* polar orthorhombic HfO₂ (Pca2₁), complex formed by substitutional La on the Hf site and an O vacancy, charge 0, spin 1/2, on the O site with 3 Hf at a mean 2.10 Å, about C1 symmetry, nucleus: O with 4 Hf at 2.04 to 2.25 Å, 5.47 Å from the atom with the most spin: r²SCAN on HSE06 geometries (remark: the electron may be partly the host's own) ¹⁷O quadrupole coupling constant -1.06 MHz, atomic spin population (Voronoi partitioning) 0.010 electrons